Simulation summary

CaPd₃PtB (No. 191); r2SCAN; interband ε2 (3 eV): 12; interband ε2 (5 eV): 4.2
Ca4Au9Al13 (P-6m2); r2SCAN; interband ε2 (0.5 eV): 144; interband ε2 (0.75 eV): 78; interband ε2 (1 eV): 47; interband ε2 (1.25 eV): 31; interband ε2 (1.5 eV): 21; interband ε2 (2 eV): 11
SrAu2 (I41/amd); r2SCAN; interband ε2 (0.5 eV): 15; interband ε2 (0.75 eV): 28; interband ε2 (1 eV): 23; interband ε2 (1.25 eV): 18; interband ε2 (1.5 eV): 12; interband ε2 (2 eV): 12
fluorite-type CuAl2 (Fm-3m); r2SCAN; interband ε2 (3 eV): 35; interband ε2 (5 eV): 4.6
La₂Cu₄InGa₃ (No. 115); r2SCAN; interband ε2 (3 eV): 8.1; interband ε2 (5 eV): 8.0
Sc2Nb3Si3 (Amm2); r2SCAN; interband ε2 (3 eV): 14; interband ε2 (5 eV): 11
V₄Fe₃Ru (No. 123); r2SCAN; interband ε2 (3 eV): 27; interband ε2 (5 eV): 11
Hf₄NbIr₃ (No. 139); r2SCAN; interband ε2 (3 eV): 18; interband ε2 (5 eV): 13
Y₂Ru (No. 139); r²SCAN+rVV10; interband ε2 (3 eV): 13; interband ε2 (5 eV): 8.2
La₂Ir₂CuSi₃ (No. 38); r2SCAN; interband ε2 (0.5 eV): 41; interband ε2 (0.75 eV): 17; interband ε2 (1 eV): 16; interband ε2 (1.25 eV): 17; interband ε2 (1.5 eV): 16; interband ε2 (2 eV): 18
Er₂CoGa₈ (No. 123); r2SCAN; interband ε2 (0.5 eV): 41; interband ε2 (0.75 eV): 33; interband ε2 (1 eV): 41; interband ε2 (1.25 eV): 40; interband ε2 (1.5 eV): 33; interband ε2 (2 eV): 32
VNiPt₄ (No. 65); r2SCAN; interband ε2 (0.5 eV): 98; interband ε2 (0.75 eV): 65; interband ε2 (1 eV): 67; interband ε2 (1.25 eV): 63; interband ε2 (1.5 eV): 58; interband ε2 (2 eV): 43
Ba2MgZn4Si3 (P-4m2); r2SCAN; interband ε2 (0.5 eV): 28; interband ε2 (0.75 eV): 17; interband ε2 (1 eV): 16; interband ε2 (1.25 eV): 15; interband ε2 (1.5 eV): 19; interband ε2 (2 eV): 20
Co2MnSn (Fm-3m); r2SCAN; interband ε2 (3 eV): 23; interband ε2 (5 eV): 7.6
Pt₅ZnAs (No. 123); r2SCAN; interband ε2 (0.5 eV): 29; interband ε2 (0.75 eV): 22; interband ε2 (1 eV): 35; interband ε2 (1.25 eV): 48; interband ε2 (1.5 eV): 51; interband ε2 (2 eV): 37
V₅Cr₄Fe (No. 123); r2SCAN; interband ε2 (0.5 eV): 49; interband ε2 (0.75 eV): 31; interband ε2 (1 eV): 27; interband ε2 (1.25 eV): 20; interband ε2 (1.5 eV): 21; interband ε2 (2 eV): 23
MoGaGe (No. 43); r2SCAN; interband ε2 (0.5 eV): 5.0; interband ε2 (0.75 eV): 4.5; interband ε2 (1 eV): 5.8; interband ε2 (1.25 eV): 9.7; interband ε2 (1.5 eV): 21; interband ε2 (2 eV): 22
Y₄Ni₃Pt (No. 6); r2SCAN; interband ε2 (3 eV): 11; interband ε2 (5 eV): 6.3
Ca₂Rh₅Ga₂Ge (No. 127); r2SCAN; interband ε2 (0.5 eV): 48; interband ε2 (0.75 eV): 38; interband ε2 (1 eV): 25; interband ε2 (1.25 eV): 20; interband ε2 (1.5 eV): 20; interband ε2 (2 eV): 18
CoRhIr₂ (No. 139); r2SCAN; interband ε2 (3 eV): 17; interband ε2 (5 eV): 5.6
Sr4ZnGa3 (Imm2); r2SCAN; interband ε2 (3 eV): 6.2; interband ε2 (5 eV): 4.4
Ba₂CuGa₃Al₄ (No. 115); r2SCAN; interband ε2 (3 eV): 18; interband ε2 (5 eV): 6.1
CaFeAl3 (Pm-3m); r2SCAN; interband ε2 (3 eV): 19; interband ε2 (5 eV): 9.2
Y₃Pd₅ (No. 63); r2SCAN; interband ε2 (3 eV): 12; interband ε2 (5 eV): 7.7